Calculated properties

## gas-phase reaction Ir(hfac)(C2H4)2 → Ir(hfac)(C2H4) + C2H4, hfac: hexafluoroacetylacetonato
PBE0-D3(BJ) results
Ir-C distance to the leaving ligand in the reactant: 2.095 Å
total Wiberg-Mayer bond order to the leaving ligand: 1.24
Bader charge on the leaving ligand in the reactant: -0.06 e
electronic dissociation energy to unrelaxed fragments: 322 kJ/mol